{"formula": "Sr₃Al₁₀Si₂", "sg": "I4/mmm", "xc": "r2SCAN", "shear modulus [GPa]": 32, "Young's modulus [GPa]": 82}
{"formula": "Bi₁₂TaO₂₀", "sg": "I23", "xc": "r2SCAN+rVV10", "formation enthalpy [eV atom⁻¹]": -1.50}
{"formula": "Zn8Ti12N9", "sg": "P-1", "case": "(001) surface", "xc": "r2SCAN", "remark": "on (001), next to Zn", "ΔE‡_diss from H₂(g) (r²SCAN) [eV]": 1.49, "r2SCAN energy of H₂ fragments coadsorbed on neighboring sites [eV]": 0.85, "H₂ dissociation TS energy (r2SCAN) [eV]": 1.49}
{"formula": "YCu4P2", "sg": "P42/mnm", "xc": "r2SCAN", "formation enthalpy [eV atom⁻¹]": -0.60}